## Ga<sub>3</sub>AlN<sub>2</sub>Sb<sub>2</sub> (Cm)
hybrid DFT (HSE06) results
E<sub>f</sub>: -0.26 eV/atom

## nickel germanide NiGe<sub>2</sub> (Pnnm)
r2SCAN+rVV10 results
average volume per atom: 15.2 Å^3/atom

## H<sub>8</sub>PNF<sub>2</sub> (F-43m)
DFT (r2SCAN) results
remark: doubtful: the cell and its end members may not have kept one structure
H<sub>4</sub>NF–H<sub>4</sub>PF mixing energy (P-43m endmembers as reference): 31.23 meV/atom

## cadmium zinc sulfide CdZnS<sub>2</sub> (Pmn2<sub>1</sub>)
SevenNet-l3i5 (machine-learned potential) results
lowest zone-center optical phonon frequency (negative if imaginary): 47.89 1/cm

## A15 Nb<sub>3</sub>Ge (Pm-3n)
TM results
density of electronic states g(E) within roughly 0.2 eV on either side of the Fermi level: 1.407 states/eV per atom

## cesium lead fluoride Cs<sub>2</sub>PbF<sub>6</sub> (P-3m1)
TPSS results
remark: doubtful: it includes the strain energy of another functional's geometry
E<sub>f</sub>: -2.45 eV/atom

## LiCdPSe<sub>4</sub> (I-4)
WC results
E<sub>f</sub>: -0.45 eV/atom

## calcium hafnium lead oxide Ca<sub>3</sub>Hf<sub>2</sub>PbO<sub>9</sub> (P-3m1)
SevenNet-l3i5 (machine-learned potential) results
average volume per atom: 14.4 Å^3/atom